Simulation summary

monoclinic hafnium dioxide, defect pair of Hf-site Al and Hf-site W (Al_{Hf}–W_{Hf}), charge -1, spin 1, about C1 symmetry, nucleus: Hf with 7 O at 2.04 to 2.25 Å, 3.45 Å from the atom with the most spin
functional: DD-PBE0 on HSE06 geometries
remark: hardly checked against measurements for such a metal; the isotropic part lacks core polarization
¹⁷⁷Hf Fermi contact hyperfine interaction: 7.69 MHz
axial part (A∥ − A_iso)/2 of the ¹⁷⁷Hf hyperfine tensor: 0.26 MHz